Computed values

In3AlGa2P3As3 (space group Cm), (010) surface, 12.2 Å film; r2SCAN+D3(BJ) (remark: doubtful: it includes the strain energy of another functional's geometry); surface formation energy 0.70 J/m2
FeNiSi4(11-20) slab (space group R-3m), thickness t = 5.7 Å; LDA (remark: doubtful); surface formation energy 1.94 J/m2
NaMnP (space group P4/nmm), (100) surface, 3.8 Å film; PBE; surface formation energy 0.87 J/m2
nickel monosilicide(001) slab (space group Pmmn), thickness t = 4.7 Å; rVV10 (remark: doubtful: it includes the strain energy of another functional's geometry); surface formation energy 1.63 J/m2
palladium(111) slab (space group Fm-3m), thickness t = 9.0 Å; PBEsol; surface formation energy 1.64 J/m2 [experiment: Pd (fcc, Fm-3m): mean surface energy 2.1 J/m²]
Sc2Ni2Sn(100) slab (space group P4/mbm), thickness t = 10.5 Å; PBEsol; surface formation energy 1.60 J/m2
SrHfCO(11-20) slab (space group R3m), thickness t = 6.9 Å; PBE; surface formation energy 1.18 J/m2
PtF4 (space group Fdd2), (110) surface, 10.1 Å film; AM05 (remark: doubtful: it includes the strain energy of another functional's geometry); surface formation energy 0.70 J/m2